Computed values

Q: What does HSE06 hybrid DFT give for Rb2TeBr6 (I4/m)?
A: The formation energy is -1.2 eV/atom.